Computed values

According to ωB97M(2) with measured sublimation enthalpies and rev-vdW-DF2's formation energy of the solid, the reaction 7/2 [Al(N(CH3)2)3]2(g) + [NiCl2]2(g) → Ni2Al3(s) + 4 Al(N(CH3)2)2Cl(g) + 13 CH3NCH2(g) + 13/2 H2(g) (remark: the same calculation in ωB97M-V missed its lab check) has a 298 K reaction enthalpy of 16.88 eV.

According to r2SCAN, a P–vacancy defect pair (P_Si–Va_Si) in alpha-quartz silicon dioxide (spin magnetic moments of 1 and 0 μB in charge states 0 and -1, respectively, metastable in charge state 0) (remark: other motions may carry the capture; one vibration describes it poorly; such barriers missed their lab check, and real ones can be far lower) has a Marcus barrier for hole capture in charge state -1 of 0.02 eV.

At the r2SCAN with semicore states level, a Zn atom (bonded to 4 O at 1.94 to 2.02 Å) in amorphous In-Zn-O with In:Zn = 1:2 (defect-free quenched configuration #7) (remark: such values missed their lab check; a learned potential made the glass) shows a zinc-67 quadrupolar coupling C_Q of 25.1 MHz.

According to PBE0-D3(BJ)/SMD//B3LYP-D4, the oxidation of the Si-H bond of Si(OH)3-H by H2O2 in aqueous HCl (3 more explicit waters, c(etchant) = 1 mol/L, etchant preassembled, oxidation in multiple steps) (remark: this method missed its lab check) has a Gibbs free energy of activation ΔG‡ at 25 °C for the greatest climb from the reactants or any previously reached minimum of 95.8 kJ mol⁻¹ and a log10 of the Eyring rate constant per bond (s⁻¹) at 25 °C and 1 M preassociated etchant of -4.0.